First-principles data

compound & case & method & remark & E$_{seg}$ relative to a substitutional site in bulk Cu (negative if bound) [eV] \\
\hline
ruthenium impurity at the CSL Σ9 (114)[1$\bar{1}$0] symmetric tilt boundary in fcc copper & substituting for Cu in the grain-boundary plane, one solute per 1.08 nm² of GB area & r2SCAN & this method missed its lab check & 0.11 \\